AuAsO$_4$ [No. 82], (100) surface plane, 12.1 Å film / HSE / surface energy γ: 0.4 J/m²
CsRbBi$_2$S$_4$ [No. 5] / DFT-LDA / conduction-band effective mass: 0.71 m_0